## V6PtAl (space group Pm-3, no. 200)
MACE-MPA-0 (machine-learned potential) results
VRH shear modulus G: 68.15 GPa
isotropic Young's modulus in the Voigt–Reuss–Hill (VRH) scheme: 179.1 GPa
C11: 262.0 GPa
C12: 109.8 GPa
C44: 63.32 GPa
Poisson's ratio (Hill): 0.314